Simulation summary

- Ga₂O₃ (amorphous), Ga atom (bonded to 4 O; 3.52 Å from the defect) at an O vacancy holding one H (charge +1; as H on metal; the missing O was bonded to 3 Ga; nearest metals Ga at 1.8 Å, Ga at 2.0 Å, Ga at 2.9 Å, Ga at 3.0 Å and Ga at 3.4 Å): r2SCAN meta-GGA (remark: not checked against measurements; a learned potential made the glass; without the cell's charged background, about 0.2 eV higher per unit of positive charge; with the core hole its sign may differ) initial-state ΔBE(Ga 1s) vs. the Ga mean in the defect-free film 0.29 eV, initial-state gallium 1s core-electron binding energy minus that of the same atom without the defect 0.02 eV